Calculated properties

ZnCoMn2 (P4mm), 2.5 GPa
functional: PET-OMat-S (machine-learned potential)
lowest optical phonon at the zone centre (negative if imaginary): 182.2 cm⁻¹